Computed values

According to PBE+D3(BJ), VPtTe4 (P2/m) has a minimum first-shell coordination distance d_min of Te of 2.680 angstrom and a distance from Te to its farthest first-shell neighbor of 2.743 angstrom. At the DFT (PBEsol) level, BaTe3 (barium tritelluride) (P-42_1m, No. 113) (under uniaxial strain of +1.2% in the [100] direction) (remark: doubtful) shows a minimum first-shell coordination distance d_min of Te of 2.997 angstrom. At the rev-vdW-DF2 level, SnGe3Se3Te (Pm, No. 6) shows a minimum first-shell coordination distance d_min of Te of 2.795 angstrom and a distance from Te to its farthest first-shell neighbor of 3.378 angstrom. According to PBE+D3(BJ), monoclinic niobium ditelluride has a minimum first-shell coordination distance d_min of Te of 2.674 angstrom and a distance from Te to its farthest first-shell neighbor of 2.890 angstrom. At the PBE+D3(BJ) level, BiSbSe2Te (C2/m) shows a minimum first-shell coordination distance d_min of Te of 3.164 angstrom and a distance from Te to its farthest first-shell neighbor of 3.193 angstrom. According to DFT (r2SCAN), NaAuTe4 (P2/c, No. 13) has a minimum first-shell coordination distance d_min of Te of 2.670 angstrom and a distance from Te to its farthest first-shell neighbor of 2.771 angstrom.